Computed values

Task: estimate the DFT-r2SCAN result for an O atom (bonded to 1 In, 1 Ga and 1 Zn; 3.65 Å from the defect) at interstitial H (charge -1; as H on metal; nearest metals Ga at 1.5 Å, Ga at 3.6 Å, Ga at 3.6 Å and Zn at 3.9 Å) in a-InGaZnO₄ at a low density of 4.75 g/cm³ (remark: such values missed their lab check; a learned potential made the glass; usually not the lowest form at this charge).
Answer: ¹⁷O quadrupolar coupling constant C_Q 4.24 MHz and EFG tensor asymmetry 0.52